First-principles data

Formula & System & Method & Remark & E(adsorbed products) − E(separated reactants) [eV] \\
\hline
a-HfO$_{2}$ with an OH site density of 6.7 sites/nm² & reaction [C6H6N]* + GaCl3 → Cl* + [C6H6N]GaCl2 at a full inhibitor layer of aniline (bound by aniline + OH* → C6H6N* + H2O; 4.2 per nm²), 1.19 nm² cell & HSE06-D3(BJ)//r²SCAN+rVV10 & not checked against measurements; in the adsorbed product the ligand only bridges to the surface; one patch of a glass that a learned potential made & -1.36 \\